Computed values

DFT-PBE run on BaNi2GeSi [I4mm] finished: density of states within about 0.2 eV of the Fermi level = 0.581 states/eV per atom
DFT-r2SCAN run on GeSi3C3Sn [Pm, monoclinic] finished: density of states within about 0.2 eV of the Fermi level = 0.068 states/eV per atom
DFT-PBE run on ordered W0.5Mo0.5C [Pmm2, orthorhombic] finished: density of states within about 0.2 eV of the Fermi level = 0.184 states/eV per atom, mean Fermi velocity = 5.042 10⁵ m/s
WC run on CoFe [P4/nmm, tetragonal] finished: density of states within about 0.2 eV of the Fermi level = 0.824 states/eV per atom, mean Fermi velocity = 3.639 10⁵ m/s, spin polarisation near the Fermi level = -17.32 %, largest spin moment on one atom = 2.368 μB [experiment: Fe0.5Co0.5 (alloy): ordered moment 2.9 μB (for Fe, neutron diffraction)]
DFT (LDA) run on MoReS4 [R3m, rhombohedral], external pressure of 6 GPa finished: density of states within about 0.2 eV of the Fermi level = 0.643 states/eV per atom
DFT-r2SCAN run on InGaNAs [R3m, rhombohedral], [0001] axis strained uniaxially by -1% finished: density of states within about 0.2 eV of the Fermi level = 0.077 states/eV per atom
DFT-PBE run on ZnGeAl [P4mm, tetragonal] finished: density of states within about 0.2 eV of the Fermi level = 0.384 states/eV per atom, mean Fermi velocity = 9.991 10⁵ m/s
PBEsol+D3(BJ) run on bcc strontium finished: density of states within about 0.2 eV of the Fermi level = 1.128 states/eV per atom
DFT-PBEsol run on TlGaSeTe [P4mm, tetragonal] finished: density of states within about 0.2 eV of the Fermi level = 0.410 states/eV per atom, mean Fermi velocity = 6.477 10⁵ m/s
LAK run on Ga2S2Te [I4/mmm] finished: density of states within about 0.2 eV of the Fermi level = 0.662 states/eV per atom
GFN1-xTB (tight binding) run on ordered Sn0.1Ge0.7Si0.2 [R3m, rhombohedral], +2% equibiaxial strain in (0001), other strain components zero finished: density of states within about 0.2 eV of the Fermi level = 0.044 states/eV per atom
r2SCAN+rVV10 run on MoRuN [I-4m2], at 4 GPa finished: density of states within about 0.2 eV of the Fermi level = 0.779 states/eV per atom
DFT-PBE run on TaVS5 [I4mm, tetragonal] finished: density of states within about 0.2 eV of the Fermi level = 0.591 states/eV per atom
DFT (LDA) run on Sc2Bi2Te3 [R-3m, rhombohedral] finished: density of states within about 0.2 eV of the Fermi level = 1.052 states/eV per atom
DFT-PBEsol run on Ga2AlNAs2 [P3m1] finished: density of states within about 0.2 eV of the Fermi level = 0.102 states/eV per atom, shear modulus (Hill average) = 34.09 GPa, Young's modulus (Hill average) = 89.96 GPa, elastic constant C11 = 119.6 GPa, elastic constant C12 = 68.28 GPa, elastic constant C13 = 48.78 GPa
DFT-r2SCAN run on Zr2W2C3 [R3m, rhombohedral] finished: density of states within about 0.2 eV of the Fermi level = 0.416 states/eV per atom
DFT-PBE run on anti-rutile dititanium nitride, [100] axis strained uniaxially by +3% finished: density of states within about 0.2 eV of the Fermi level = 0.497 states/eV per atom, energy relative to the unstrained cell = 5.990 meV/atom, uniaxial stress, positive in tension = 5.239 GPa
DFT-PBE run on TiTa3C4 [P3m1, trigonal] finished: density of states within about 0.2 eV of the Fermi level = 0.496 states/eV per atom
revPBE run on Ir3Co3Al2 [P-6m2, hexagonal] finished: density of states within about 0.2 eV of the Fermi level = 1.418 states/eV per atom, spin polarisation near the Fermi level = -47.88 %, largest spin moment on one atom = 1.155 μB
DFT-PBE run on WTaSe2Te2 [P-6m2, hexagonal] finished: density of states within about 0.2 eV of the Fermi level = 0.521 states/eV per atom
SCAN run on MgPt [P213, cubic] finished: density of states within about 0.2 eV of the Fermi level = 0.389 states/eV per atom
DFT-PBE run on SnTiC2 [R-3m, rhombohedral] finished: density of states within about 0.2 eV of the Fermi level = 0.234 states/eV per atom, mean Fermi velocity = 5.174 10⁵ m/s
DFT-PBE run on CuSrH3 [Pm-3m, cubic], keeping the CuBaH3 lattice finished: density of states within about 0.2 eV of the Fermi level = 0.060 states/eV per atom
WC run on BaCa2PbS [P4/mmm, tetragonal] (remark: doubtful) finished: density of states within about 0.2 eV of the Fermi level = 0.167 states/eV per atom